| formula | space group | system | theory | remark | surface energy per unit area [J/m2] | experiment |
|---|---|---|---|---|---|---|
| tetragonal Ru<sub>2</sub>YSi<sub>2</sub> | #139 | (100) surface, 6.2 Å thick layer | PBE | doubtful: it includes the strain energy of another functional's geometry | 2.18 | - |
| monoclinic ordered In<sub>0.5</sub>Ga<sub>0.5</sub>Sb | #8 | (010) surface, 11.4 Å thick layer | PET-OMat-S (machine-learned potential) | - | 0.21 | - |
| hexagonal In<sub>2</sub>Pt<sub>3</sub> | #194 | (0001) surface, 20.6 Å thick layer | PW91 | doubtful: it includes the strain energy of another functional's geometry | 0.81 | - |
| hexagonal trilithium arsenide | #191 | (11-20) surface, 9.0 Å thick layer | PET-OMAD-S+D3(BJ) (machine-learned potential) | - | 0.78 | - |
| trigonal AlGa<sub>2</sub>As<sub>3</sub> | #156 | (11-20) surface, 6.1 Å thick layer | PET-OMat-S (machine-learned potential) | - | 0.64 | - |
| tetragonal Cu<sub>2</sub>SrGe<sub>2</sub> | #139 | (100) surface, 4.2 Å thick layer | PBE | doubtful: it includes the strain energy of another functional's geometry | 0.88 | - |
| trigonal Al<sub>3</sub>Cu<sub>2</sub> | #164 | (10-10) surface, 14.4 Å thick layer | PET-MAD-S 1.6 (machine-learned potential) | - | 1.66 | - |
| Y2O3 | Pccn | (010) surface, 12.1 Å film | PBEsol | - | 0.64 | Y2O3 (cubic, Ia-3): mean surface energy 1.66 J/m² (surface enthalpy) |
| monoclinic ordered Mg<sub>0.8</sub>Zn<sub>0.2</sub>O | #12 | (100) surface, 4.3 Å thick layer | r2SCAN | - | 3.31 | - |
| hexagonal cobalt monoaluminide | #194 | (10-10) surface, 4.6 Å thick layer | PBE | doubtful: it includes the strain energy of another functional's geometry | 1.30 | - |
| monoclinic ordered Zr<sub>0.5</sub>Ti<sub>0.5</sub>S<sub>2</sub> | #11 | (010) surface, 3.7 Å thick layer | PET-OMAD-S+D3(BJ) (machine-learned potential) | - | 0.77 | - |
| Ga2Al2GeO8 | C2/m | (001) surface, 15.2 Å film | r2SCAN+D3(BJ) | doubtful: it includes the strain energy of another functional's geometry | 1.82 | - |
| monoclinic KSbS<sub>2</sub> | #15 | (001) surface, 8.9 Å thick layer | r2SCAN+rVV10 | doubtful: it includes the strain energy of another functional's geometry | 0.25 | - |
| ZrTiSi2 | P21/m | (010) surface, 3.7 Å film | PBEsol | - | 2.09 | - |
| orthorhombic HInO<sub>2</sub> | #31 | (100) surface, 5.0 Å thick layer | r2SCAN | - | 1.50 | - |
| trigonal Ga<sub>3</sub>P<sub>2</sub>As | #156 | (11-20) surface, 5.8 Å thick layer | PBE | doubtful: it includes the strain energy of another functional's geometry | 0.69 | - |
| hexagonal IrRu | #187 | (11-20) surface, 5.4 Å thick layer | MACE-MPA-0 (machine-learned potential) | - | 3.18 | - |
| trigonal Al<sub>2</sub>Co | #164 | (10-10) surface, 4.8 Å thick layer | PBE | - | 1.19 | - |
| monoclinic BiAgO<sub>2</sub> | #12 | (010) surface, 5.3 Å thick layer | PET-OMat-S (machine-learned potential) | - | 0.42 | - |
| orthorhombic bismuth(III) phosphate | #63 | (100) surface, 10.5 Å thick layer | PBEsol | - | 0.44 | - |
| tetragonal ordered Zr<sub>0.2</sub>Ti<sub>0.8</sub>N | #87 | (001) surface, 4.3 Å thick layer | PBEsol | - | 1.51 | - |
| tetragonal AuNa<sub>2</sub> | #140 | (101) surface, 6.5 Å thick layer | r2SCAN+SOC | doubtful: it includes the strain energy of another functional's geometry | 0.40 | - |
| SnSb | I-4m2 | (100) surface, 6.0 Å film | MACE-MPA-0 (machine-learned potential) | - | 0.24 | - |
| rhombohedral CdPbSSe | #160 | (11-20) surface, 8.3 Å thick layer | PET-MAD-S 1.6 (machine-learned potential) | - | 0.32 | - |